1. MgLa₂Co₂ in P4/mbm, aluminum on the cobalt site, site fraction 1/12: DFT-PBEsol electronic DOS in a window of about ±0.4 eV centered on the Fermi energy 1.132 states/eV per atom, spin polarisation of the electronic states near the Fermi level -8.66 %, total magnetization of the cell 1.194 μB, highest spin magnetic moment among all atomic sites 0.630 μB
2. Cu₂GeTe₃ in Cm, zinc on the germanium site, site fraction 1/5: DFT-HSE06 electronic DOS in a window of about ±0.4 eV centered on the Fermi energy 0.229 states/eV per atom
3. Ta₄FeCu in P4/mcc, chromium on the iron site, site fraction 1/4: WC electronic DOS in a window of about ±0.4 eV centered on the Fermi energy 1.018 states/eV per atom, spin polarisation of the electronic states near the Fermi level 2.92 %, total magnetization of the cell 3.199 μB, highest spin magnetic moment among all atomic sites 0.974 μB
4. ScV₂AlO₆ in R3: r2SCAN+rVV10 (remark: doubtful: the run may have ended in a false, metastable or unconverged electronic or spin state) electronic DOS in a window of about ±0.4 eV centered on the Fermi energy 0.387 states/eV per atom, highest spin magnetic moment among all atomic sites 1.674 μB
5. YFe₄Ni₈ in C2/m, neutral iron-on-nickel antisite (14-fold site), 26 atoms/cell: r2SCAN+rVV10 electronic DOS in a window of about ±0.4 eV centered on the Fermi energy 0.757 states/eV per atom, spin polarisation of the electronic states near the Fermi level -56.40 %, total magnetization of the cell 34.8 μB, highest spin magnetic moment among all atomic sites 3.086 μB
6. LaAg₈Zn₄ in C2/m, neutral interstitial silver, 26 atoms/cell: DFT-r2SCAN electronic DOS in a window of about ±0.4 eV centered on the Fermi energy 0.351 states/eV per atom
7. Nb2Cr3Si in P63/mmc, neutral Cr vacancy, 36-atom cell: SCAN+rVV10 electronic DOS in a window of about ±0.4 eV centered on the Fermi energy 0.664 states/eV per atom
8. Nb₂V₃Rh in P6₃/mmc, tantalum on the niobium site, site fraction 1/12: HISS electronic DOS in a window of about ±0.4 eV centered on the Fermi energy 0.651 states/eV per atom
9. RhCoCu₂Al₆ in P3m1: DFT-HSE06 electronic DOS in a window of about ±0.4 eV centered on the Fermi energy 0.254 states/eV per atom
10. Ti₄C₃O in R3̄m, neutral titanium vacancy (next to 3 C and 3 O), 32 atoms/cell: DFT-PBEsol electronic DOS in a window of about ±0.4 eV centered on the Fermi energy 0.216 states/eV per atom
11. Mg4ScTi3Rh4Pt4 in P-42m: DFT-PBEsol electronic DOS in a window of about ±0.4 eV centered on the Fermi energy 0.566 states/eV per atom
12. Hf₂Nb₂TiC₅ in R3m, zirconium on the titanium site, site fraction 1/4: DFT-PBEsol electronic DOS in a window of about ±0.4 eV centered on the Fermi energy 0.286 states/eV per atom
13. Ni₃CuAl₄ in Im3̄m, zinc on the aluminum site, site fraction 1/16: DFT-r2SCAN electronic DOS in a window of about ±0.4 eV centered on the Fermi energy 0.354 states/eV per atom
14. TiMo₃Se₈ in P6̄m2: MGGAC electronic DOS in a window of about ±0.4 eV centered on the Fermi energy 0.144 states/eV per atom
15. Mg2Y2Cu in C2/c, neutral Cu-on-Y antisite, 30-atom cell: DFT (LDA) electronic DOS in a window of about ±0.4 eV centered on the Fermi energy 0.823 states/eV per atom
16. Ir₂AgZn₉ in P4/mmm, cadmium on the zinc site (site 1 of 4), site fraction 1/36: DFT-r2SCAN electronic DOS in a window of about ±0.4 eV centered on the Fermi energy 0.276 states/eV per atom
17. Mo₂Ru₂CN in Pm, neutral ruthenium-on-molybdenum antisite (next to 2 C and 1 N), 36 atoms/cell: DFT-PBEsol (remark: doubtful: it relaxed to a cell whose proportions differ from the given one's by over 8%) electronic DOS in a window of about ±0.4 eV centered on the Fermi energy 0.641 states/eV per atom
18. Hf₃MoC₂Si₂ in P3m1, neutral carbon vacancy (next to 6 Hf), 32 atoms/cell: DFT-HSE06 electronic DOS in a window of about ±0.4 eV centered on the Fermi energy 0.285 states/eV per atom
19. ZrCu₇Al₅ in Cm, neutral zirconium-on-aluminum antisite (next to 5 Al, 8 Cu and 1 Zr), 26 atoms/cell: DFT (LDA) electronic DOS in a window of about ±0.4 eV centered on the Fermi energy 0.349 states/eV per atom
20. Ta2MoAlN2 in P4/nmm: DFT-PBEsol electronic DOS in a window of about ±0.4 eV centered on the Fermi energy 0.318 states/eV per atom
21. Ti₄Ir₇Si₆ in Im3̄m, tantalum on the titanium site, site fraction 1/8: optPBE-vdW electronic DOS in a window of about ±0.4 eV centered on the Fermi energy 0.796 states/eV per atom
22. Nb4Mn3Fe in Pmmm, neutral Nb-on-Mn antisite (site 2 of 2), 32-atom cell: DFT-PBEsol electronic DOS in a window of about ±0.4 eV centered on the Fermi energy 0.718 states/eV per atom, spin polarisation of the electronic states near the Fermi level 14.28 %, total magnetization of the cell 1.35 μB, highest spin magnetic moment among all atomic sites 0.645 μB
23. WPd₉Zn₂ in P4/mmm, gold on the palladium site (site 3 of 4), with 5.56% gold: r2SCAN+SOC electronic DOS in a window of about ±0.4 eV centered on the Fermi energy 0.584 states/eV per atom
24. Hf₃S₄Te₂ in P3m1, niobium on the hafnium site (site 2 of 3), site fraction 1/12: rVV10 electronic DOS in a window of about ±0.4 eV centered on the Fermi energy 0.318 states/eV per atom
25. SrMg₂AuGa in I4mm, neutral gallium vacancy, 25 atoms/cell: DFT-HSE06 electronic DOS in a window of about ±0.4 eV centered on the Fermi energy 0.446 states/eV per atom
26. CuO in P4₂/mmc, tellurium on the copper site, site fraction 1/16: SG4 electronic DOS in a window of about ±0.4 eV centered on the Fermi energy 0.600 states/eV per atom
27. Zr₄GeP₂ in P2₁/m, neutral zirconium-on-germanium antisite, 28 atoms/cell: DFT-r2SCAN electronic DOS in a window of about ±0.4 eV centered on the Fermi energy 0.534 states/eV per atom
28. In₃Te₂ in C2/m: DFT-PBEsol electronic DOS in a window of about ±0.4 eV centered on the Fermi energy 0.341 states/eV per atom
29. TiTaWMo in F4̄3m, neutral titanium-on-tungsten antisite, 32 atoms/cell: HISS electronic DOS in a window of about ±0.4 eV centered on the Fermi energy 0.961 states/eV per atom
30. Ba₆ScPbO₂ in Fm3̄m: DFT (LDA) (remark: doubtful: the average over energy may be far from the value at the Fermi level itself, and can even change the other way) electronic DOS in a window of about ±0.4 eV centered on the Fermi energy 1.044 states/eV per atom
31. Mg₇In in Fm3̄m, neutral indium vacancy, 64 atoms/cell: MS-PBEl (remark: doubtful) electronic DOS in a window of about ±0.4 eV centered on the Fermi energy 0.419 states/eV per atom
32. D022 TaAl₃ in I4/mmm, niobium on the tantalum site, site fraction 1/9: DFT (LDA) electronic DOS in a window of about ±0.4 eV centered on the Fermi energy 0.181 states/eV per atom